Simulation summary

crystal; symmetry; system; method; remark; result
bare cobalt(0001); -; "bis(cyclopentadienyl)cobalt adsorbed on a full inhibitor layer of aniline (bound by aniline → C6H6N* + ½ H2; 2.0 per nm²), 1.47 nm² cell, gas at 10 Pa"; transition-state theory on r2SCAN+rVV10; "not checked against measurements; the inhibitors move aside, over an unknown barrier; with estimated vibrations"; common logarithm of the fraction of sites occupied by the intact molecule at equilibrium at 250 °C, disregarding reactions -6.3
a-In–Ga–Zn–O with cation ratio In:Ga:Zn = 2:1:2; -; "In atom (with a share of the trapped electrons; neighbours O at 2.13, 2.13, 2.27, 2.48 and 2.59 Å; nearest metal Zn at 2.86 Å; 4.5 Å from the defect) at interstitial H (charge -1; as a hydroxyl; nearest metals Zn at 2.4 Å, Ga at 2.5 Å, Ga at 2.6 Å, In at 2.8 Å and Ga at 2.8 Å)"; LAK ΔSCF on r2SCAN geometries; "not checked against measurements; a learned potential made the glass; the structure isn't a minimum in HSE06; it may ionize in a larger cell; metals trap two of the electrons, and in HSE06 such forms are almost never as stable as charge +1; includes a lasting rearrangement of the glass; without the cell's charged background, about 0.2 eV higher per unit of positive charge"; In 3d chemical shift in binding energy, referenced to the average of all In sites in the defect-free film -0.52 eV
bare tungsten(110); -; inhibitor layer of butyl(dimethylamino)dimethylsilane (bound by SiMe2(nBu)(NMe2) → SiC8H20N* + ½ H2), 1.48 nm² cell; r2SCAN+rVV10; this method missed its lab check on layers' densities and losses; saturated surface coverage, with filling stopped when sites run out or the energy gain per further molecule is more than 1.5 eV below that of the first 2.0 molecules per nm²
clean (0001) surface of ruthenium; -; "C atom (in CH2; bonded to 2 H, and to 3 Ru of the surface) of the adsorbed product of the step Me* → CH2* + H* (earlier: Me is adsorbed alone), coverage 0.99 per nm²"; r2SCAN ΔSCF on r2SCAN+rVV10 geometries; the product may have lower forms; C 1s binding energy (referenced to the Fermi level, calibrated to one measured line) 283.51 eV
otherwise H-terminated 4H-SiC(0001) with bilayer steps; -; "reaction CH3* + H* → CH2* + H2(g) (elimination from an adsorbed fragment; the group's H leaves with the other site's H, and its C atom bonds to that site) at an atom of a step's edge and a top atom bonded to it (C-CH3 and Si-H), 2.62 nm² cell"; r2SCAN+rVV10; -; C-Si bond length of the newly formed bond in the product 1.85 Å
amorphous In-Ga-Zn oxide (In:Ga:Zn = 3:1:1); -; "In atom (bonded to 6 O; 3.13 Å from the defect) at an O vacancy holding two H (charge +2; as one H on metal and a hydroxyl; the missing O was bonded to 1 In and 3 Zn; nearest metals In at 2.0 Å, Zn at 2.1 Å, Zn at 2.3 Å, Zn at 2.8 Å and Zn at 3.1 Å)"; DFT-r2SCAN; "such values missed their lab check, which had only other elements; a learned potential made the glass"; "C_Q (e²qQ/h) of ¹¹⁵In 240 MHz; electric-field-gradient (EFG) asymmetry η 0.58"
monoclinic HfO2; P21/c; Y on Hf's site next to a vacancy of O, charge 0, spin 1/2, on the O site with 3 Hf at a mean 2.08 Å, about C1 symmetry, nucleus: O with 3 Hf at 2.10 to 2.26 Å and 1 Y at 2.29 Å, 4.5 Å from the atom with the most spin; r2SCAN on HSE06 geometries; -; "electric quadrupole interaction constant eQV_zz/h of O-17 1.70 MHz; net spin within the atom's Voronoi cell 0.045 electrons"
gas-phase formation of SiClF3 and HF from SiF4 and HCl by protonolysis; -; -; transition-state theory with Eckart tunneling on PW6B95-D3(BJ)//ωB97X-D3(BJ); the same calculation in ωB97M-V missed its lab check on rates; "log₁₀[k∞(100 °C)/(cm³ molec⁻¹ s⁻¹)] -34.2; log₁₀[k∞(200 °C)/(cm³ molec⁻¹ s⁻¹)] -29.6; log₁₀[k∞(300 °C)/(cm³ molec⁻¹ s⁻¹)] -26.6; log₁₀[k∞(400 °C)/(cm³ molec⁻¹ s⁻¹)] -24.4"